We ran rev-vdW-DF2 on CO adsorbed on the Rh (111) facet (remark: this method missed its lab check) and found that its E_ads (negative if bound) is -2.10 eV and its formation energy E_f with respect to gaseous CH4, H2O and H2 is 0.65 eV.
We ran r2SCAN on an O atom (bonded to 2 In and 1 Ga at 1.94 to 2.13 Å) in amorphous In-Ga-O with In:Ga = 1:2 (quenched structure 1, no defects) (remark: such values missed their lab check; a learned potential made the glass) and found that its ¹⁷O QCC (C_Q) is 5.14 MHz and its quadrupolar asymmetry parameter ηQ is 0.73.
When the removal of one surface atom as AlO(g) on NiAl(110) surface carrying 8.7 adsorbed oxygen atoms per nm², with no adsorbates beforehand (0.92 nm² supercell) is calculated with rev-vdW-DF2//r2SCAN+rVV10 (remark: not checked against measurements; a rebuilt layer, which a real surface needn't reach; an upper bound; r2SCAN+rVV10's magnetism here may be an artefact), the removal energy of the most easily removed site found, with surface species providing any ligands is 6.74 eV.
We ran ωB97M-V/SMD//B3LYP-D4 with no outer waters on the aqueous conversion of [Co(C2H3N4)(H2O)5]⁺ (octahedral, quartet, ligand bound by 1 ring N) to [Co(C2H4N4)(OH)(H2O)3]⁺ (square pyramidal, quartet, ligand bound by 1 ring N, protonated at ring N) (balanced by liquid water; ligand, in any protonation state: 3-amino-1,2,4-triazole) (remark: not checked against measurements) and found that its standard free energy change ΔG° at 25 °C is 10.4 kJ mol⁻¹.
We ran HSE06 on r2SCAN+rVV10 geometries on antipolar Pbca-Hf0.5Zr0.5O2 with 18.8% of the host cations replaced by cerium (relaxed lattice parameters and positions (zero stress), one Hf13Zr13Ce6O64 SQS, no configurational averaging) (remark: not checked against measurements) and found that its E_HOMO − E_HOMO(polar Pca2_1 phase), anion-aligned is -0.09 eV and its CBO with respect to the polar Pca21 phase, aligned at the anions is 0.01 eV.
We ran r2SCAN on r2SCAN+rVV10 geometries on a surface W atom (bonded to 10 W, and to C and Al of the adsorbate; 0.1 Å above the adsorbate-free surface's top heavy atom) beside reacted AlMe2Cl (split into C2H6Al (on W) and Cl (on W)) on clean W(110) surface (adsorption density 0.88 nm⁻²) (remark: other products may be lower) and found that its W Bader charge (ground state) is 0.07 e and its q_Bader(W) with the core hole (hole charge included) is -0.56 e.
When the reaction Hf(NMe2)4 → Hf(NMe2)3* + NMe2* (dissociative adsorption) on Ru(0001)-(2×2)-O surface (0.25 ML, hcp sites) (1.01 nm² supercell) is calculated with r2SCAN+rVV10 (remark: crowded by its periodic images), the transition-state interatomic distance of the Hf–N bond broken in the reaction is 3.10 Å and the lower bound on the size of the imaginary frequency along the reaction coordinate at the TS is 60 cm⁻¹.
We ran ωB97M-V//r2SCAN+rVV10 on H2O2 on the hydroxylated (-111) facet of monoclinic-phase ZrO2 bearing 4.5 bridging OH nm⁻² (coverage 0.75 per nm², reacted: split into O2H (on Zr) and H (on O), 1 O-H bond opened) (remark: not checked against measurements; other products may be lower) and found that its E_ads for reactive adsorption from the gas phase (negative if exothermic) is -1.54 eV.
We ran transition-state theory on optB88-vdW//r2SCAN+rVV10 (no better than guessing on published processes) on the initial uptake of bis(ethylcyclopentadienyl)ruthenium after the inhibitor butanoic acid (100 Pa; a layer with a one-molecule gap in each cell wherever it stays) on clean Ru(0001) surface versus an a-SiO2 surface with 4.1 OH groups per nm² (p_precursor = 10 Pa) (remark: r2SCAN+rVV10 missed its lab check on sticking probabilities; first steps on ideal surfaces, not a film's selectivity; one patch of a glass that a learned potential made; the slab has a lower form; this approach missed its lab check on selectivity; uptake on Ru(0001) is rough; uptake on SiO2 is rough) and found that its log10[uptake rate on Ru(0001) / uptake rate on SiO2] at 150 °C is -5.3.
When gas-phase ligand exchange between GaF3 and SiH2Cl2 to form GaHF2 and SiHCl2F is calculated with r2SCAN-D4//ωB97X-D3(BJ) (remark: not checked against measurements), the enthalpy of activation at 298 K (singlet pathway, from separated reactants) is -6.3 kJ mol⁻¹.
When the gas-phase dissociative electron attachment e⁻ + Htriaz → (CH3)2CHNN⁻ (as loosely held pieces) + NHiPr (parent molecule: 1,3-diisopropyltriazene) is calculated with B2GP-PLYP-D3(BJ)//ωB97X-D3(BJ) (remark: not checked against measurements), the minimum energy thermochemically required for the reaction at 0 K is 1.21 eV.
We ran RPBE on N at the Σ75 (3 -4 0)/(2 -11 10) 52.2° asymmetric GB in CsCl-type RuAl (lowest-energy configuration found, 3.0 solute atoms/nm²) (remark: not checked against measurements; the solute changed the boundary's structure; a lower structure may exist) and found that its mean segregation energy per solute atom (segregated state minus most stable site in bulk RuAl) is -0.72 eV.
We ran PBEsol on polar orthorhombic (Pca21) ZrO2 with Sr on 3.12% of the cation sites and Mo on 3.12% of the cation sites (stress-free, one quasi-random Zr30SrMoO64 cell, single domain, axis 1 the long one and 3 along the polarization as counted from fluorite) (remark: not checked against measurements) and found that its piezoelectric constant e33 is -1.81 C/m2, its piezoelectric constant e31 is -2.34 C/m2, its piezoelectric constant e32 is -2.01 C/m2, its piezoelectric constant e15 is -0.31 C/m2 and its piezoelectric constant e24 is 0.85 C/m2.
We ran HSE06 on O on S's site beside O on S's site in the same plane in free-standing monolayer 2H-MoS2 (remark: not checked against measurements) and found that its charge-neutral formation energy with respect to O2 gas and α-sulfur is -2.00 eV.
We ran ωB97M-V/C-PCM//B3LYP-D4 on the oxidation of the Ge-Si bond in the SiGe cluster model Ge(GeH3)(SiH3)(OH)-SiH3 by aqueous peracetic acid (multistep oxidation in 1 M etchant with 3 extra explicit solvent waters) (remark: this method missed its lab check; the change with temperature is unreliable; ωB97M-V's barriers for Ge and SiGe are far above those from measured etch rates) and found that its log10(k_Eyring/s⁻¹) per bond at 80 °C with 1 mol/L etchant is -4.0.
When the reaction Ru(EtCp)2 → C14H17Ru* + H* (by C-H scission, on the surface's metal atoms; Ru(EtCp)2 = bis(ethylcyclopentadienyl)ruthenium) at a full inhibitor layer of butanethiol (bound by BuSH → C4H9S* + ½ H2; 5.6 per nm²), less one molecule per cell, on bare TiN(100) (1.78 nm² cell) is calculated with rev-vdW-DF2//r2SCAN+rVV10 (remark: not checked against measurements; from a constrained structure, not a true saddle; the inhibitors move aside, over an unknown barrier; the reference layer relaxed to a lower form), the ΔETS (vs. separated reactants) is 2.55 eV, the activation barrier from the adsorbed state is 3.11 eV and the ΔETS, inhibited minus uninhibited surface, each at its best site is 2.06 eV.